DFT results

tetragonal Mn₂Fe₃Pt₂Ni₃(110) (P4mm, no. 99), 7.3 Å thin film by r2SCAN+rVV10 (remark: not the ground state; doubtful: it includes the strain energy of another functional's geometry) → surface energy 2.3 J/m²
orthorhombic HfZrMoSi₂ (Cmmm, no. 65) by DFT-r2SCAN → mean distance from Zr to its 6 nearest neighbours 2.746 Å